Computed values

Task: estimate the r2SCAN+U+rVV10 result for MnPb₂O₃ [#59].
Answer: calculated VBM–CBM gap 1.35 eV

Q: What does r2SCAN+U give for FeMoO₄ (ferrous molybdate) [#13]?
A: The calculated VBM–CBM gap is 1.24 eV.

Task: estimate the r2SCANh result for Al₅Ag₂Li₃S₁₀ [#33].
Answer: calculated VBM–CBM gap 3.92 eV

Task: estimate the r2SCAN+rVV10 result for Cu2VS2 [C2/m].
Answer: calculated VBM–CBM gap 0.00 eV